Within r²SCAN, Cu1 Er1 S2 (space group Pnma) (remark: 4f levels left out) is found to have a first-order pressure coefficient of the electronic gap of -17.3 meV/GPa, a calculated volumetric deformation potential of the energy gap of 1.39 eV, a calculated dE_g^dir/d ln V of 0.58 eV and a bulk modulus −V(∂P/∂V) of 80.3 GPa.
Within r2SCAN+rVV10, C26H20N2O2S4 (space group P-1) is found to have a C24 of -0.6 GPa, a C25 of -2.6 GPa, a C26 of 2.7 GPa, a C34 of 0.4 GPa, a C35 of 1.9 GPa and a C36 of 0.4 GPa.
Ge1 O3 Sr1 (space group P-1) was studied in r²SCAN, where its C24 equals -13.9 GPa, its C25 equals -0.2 GPa, its C26 equals -3.0 GPa, its C34 equals -1.5 GPa, its C35 equals 2.2 GPa and its C36 equals 0.5 GPa.
Within r²SCAN, Ir2 K3 O9 Y1 (space group P63/mmc) is found to have a maximum spin moment within an atomic sphere of 0.95 μB and a ΔE (lowest non-altermagnetic order minus lowest altermagnetic order) of -77 meV per magnetic atom.
Ba8RhPt2Ag (space group P2/m) was studied in r²SCAN, where its nearest-neighbour bond length d(Ba–Rh) equals 3.07 Å, its nearest-neighbour bond length d(Ba–Pt) equals 3.13 Å and its nearest-neighbour bond length d(Ba–Ag) equals 3.32 Å.
Within r²SCAN, Ca2 Ge1 Rh4 Sb3 (space group P-4m2) is found to have a spectral width of the hyperbolic regime of 0.00 eV and a mean interband ε″ (800–2500 nm) of 39.
Within r2SCAN+rVV10, As1 Rb2 Sb1 Zn2 (space group P-6m2) is found to have a magnitude of C_Q(Sb) of 63.8 MHz, a highest zero-field quadrupole resonance frequency of the Sb nuclei of 19.1 MHz, an electric field gradient V_zz at As of -11.9 ×10²¹ V/m², an asymmetry parameter η of the As EFG tensor of 0.00, a magnitude of C_Q(As) of 89.5 MHz and a highest zero-field quadrupole resonance frequency of the As nuclei of 44.7 MHz.
Within r2SCAN+rVV10, Cl2 Np1 O1 (space group Immm) is found to have a volume of 23.8 A^3/atom.